First-principles data

r2SCAN+SOC gives Ti10AlGa (C2/m) (remark: doubtful: it includes the strain energy of another functional's geometry) a mixing energy relative to Ti5Al and Ti5Ga in the Cmmm structure of 0.906 meV per atom.